| crystal | space group | system | theory | DOS within ~0.4 eV of EF [states/eV per atom] | spin polarization near the Fermi level [%] | total spin magnetic moment of the cell [μ_B] | maximum spin magnetic moment on a single atom [μ_B] |
|---|---|---|---|---|---|---|---|
| Co5 Ge2 Ru2 Si2 | P3m1 | Al replacing Co (AlCo) (next to 3 Co, 4 Ge, 3 Ru and 1 Si), 20% Al | LDA (VWN) | 0.889 | -22.18 | 1.955 | 0.963 |